Ba3Ga2Ge2 in Immm, (010) surface, 10.0 Å film by r2SCAN → electron work function 2.9 eV